r2SCAN meta-GGA gives AlTi3S6 [C2/m] a ΔE_f of -1.47 eV/atom.
r2SCAN meta-GGA gives CaCl₃Ga [R3c] a ΔE_f of -1.92 eV/atom.
phonons alone in r2SCAN, at 300 K predicts that Hf2GeSiTe2 [P-4m2] has an electron mean free path at 300 K of 17.7 nm.
r2SCAN+rVV10 gives HSeTh [P4/nmm] a width of the energy window where the principal components of Re ε differ in sign of 0.00 eV, a CIELAB chroma C*_ab of 17, a CIELAB lightness of 50, an a* (CIE 1976 L*a*b*) of 7, a color coordinate b* of -15 and a smallest principal plasma frequency ħω_p of 2.96 eV.
an independent-particle absorption spectrum (PBEsol, shifted to HSE06's gap) predicts that Cs2VOF5 [I4mm] (gap: HSE06, wavelength: 589, thickness: 500) has a calculated blueshift of the optical absorption onset from the electronic band gap of 0.89 eV, a polarization anisotropy of the absorption onset of 0.04 eV, an α at λ = 589 nm of 0.00 per μm, a theoretical maximum solar cell efficiency for a film 500 nm thick of 0.0 %, a n(589 nm) of 1.66 and a birefringence at a wavelength of 589 nm of 0.130.
r2SCAN meta-GGA gives CuN₂P [R-3m] an atomic volume of 8.9 Å³/atom.
r2SCAN, for the best-conducting or the mean polarisation predicts that Ge₂SbTe₂ [I4/mmm] (remark: above a zero of ε1 at 0.11 eV that is too damped to count) has a lowest plasmon energy (best-conducting or mean polarization) of 5.72 eV.
r2SCAN+rVV10 predicts that Ca₃InN [Pm-3m] has a calculated energy gap of 0.00 eV.
r2SCAN+rVV10 predicts that KO₄TlW [C2/c] has a net magnetic moment μ of 0.00 μB per atom.
r2SCAN+rVV10 gives H₆Na₂O₆Zr [P-3] an ε_s of 7.2.
r2SCAN+rVV10 predicts that LiSbSr [P6₃/mmc] has a density of 4.31 g cm⁻³, a formation energy with respect to competing phases of 10 meV atom⁻¹ and a cohesive energy of 3.25 eV/atom.
r2SCAN+rVV10 predicts that CsKPd2Se4 [C2221] has an atomic volume of 28.8 Å³/atom.
r2SCAN meta-GGA predicts that lithium azide (LiN₃) [P6/mmm] has an atomic volume of 14.3 Å³/atom.
r2SCAN+rVV10 predicts that AcSeTe [Immm] has an atomic volume of 34.1 Å³/atom.
HSE06 hybrid DFT predicts that elpasolite Cs₂F₆KY has a calculated smallest direct gap of 8.91 eV.
r2SCAN meta-GGA predicts that Li2ZnSiS4 [I-4] has an effective mass of electrons of 0.52 m_0.
r2SCAN+rVV10 predicts that ScTh [Fd-3m] has an atomic volume of 28.0 Å³/atom.
r2SCAN+rVV10 predicts that KNa₂NiSi₃ [Cmcm] has a net magnetic moment μ of 0.00 μB per atom.
r2SCAN+rVV10 gives AuCsTe [Pmma] a net magnetic moment μ of 0.00 μB per atom.
r2SCAN meta-GGA predicts that AcSbO4 [I41/a] has a hole effective mass in the heaviest direction of 8.10 m_0, a VB1–VB2 splitting at the VBM of 0.00 eV, a minimum energy separation to the next conduction band for states near the CBM of 1.97 eV and a minimum splitting between the top two valence bands near the VBM of 0.00 eV.
PBEsol with the coupling to phonons predicts that Sn₂Sr [R-3m] has a Sommerfeld constant γ of 1.45 mJ/(mol K²).
r2SCAN+rVV10 gives GePbSe₂ [R3m] (remark: without LO-TO splitting) an ω_max(Γ) of 169 cm^-1.
phonons alone in r2SCAN, at 300 K predicts that InO₈Rb₂Sn₃ [R-3m] has a r2SCAN electron mean free path at 300 K of 13.1 nm.
r2SCAN+rVV10 predicts that As₂Ge₂Li₄Sr₃ [Immm] has a density of 3.99 g cm⁻³, a formation energy with respect to competing phases of 42 meV atom⁻¹ and a cohesive energy of 3.28 eV/atom.
DD-r2SCANH with spin-orbit coupling gives B₂Ba₃O₁₂Ti₃ [P31m] a calculated energy gap of 5.03 eV.
HSE06 hybrid DFT gives HfLi₄N₄Ti [P2/m] a calculated smallest direct gap of 2.28 eV.
DD-RSH-CAM with spin-orbit coupling predicts that AgP₂SbSe₆ [P2₁] has a calculated energy gap of 1.81 eV.
r2SCAN meta-GGA gives C₃Ca₃IrN₃ [P6₃/m] (temperature: 300) a LTC in the direction of easiest heat flow at 300 K from the phonon Boltzmann equation at the r2SCAN level of 3.38 W m⁻¹ K⁻¹, a smallest principal value of the lattice thermal conductivity tensor at 300 K from the Boltzmann transport equation with r²SCAN of 1.69 W m⁻¹ K⁻¹, a highest-to-lowest directional ratio of lattice thermal conductivity κ_l at 300 K obtained by solving the BTE with r2SCAN force constants of 2.00, an isotopically pure average lattice thermal conductivity at 300 K (r2SCAN, BTE) of 2.27 W m⁻¹ K⁻¹, a mean phonon Γ/ω (r2SCAN, 300 K) of 3.5 % and a r2SCAN coherence fraction κ_C/(κ_P + κ_C) at 300 K of 11 %.
DFT (PBEsol) predicts that aluminum diboride (AlB₂) [P6/mmm] has a net magnetic moment μ of 0.00 μB per atom.
r2SCAN meta-GGA gives BCuO₂ [I-42d] a ΔE_f of -1.60 eV/atom.
HSE06 hybrid DFT gives rock-salt TlBr [Fm-3m] a calculated energy gap of 2.80 eV. Experiment gives TlBr (Pm-3m) a band gap of 2.8 eV.
r2SCAN meta-GGA gives Pt₃Ta [Pmma] a √⟨v_F²⟩ of 3.49 10⁵ m/s.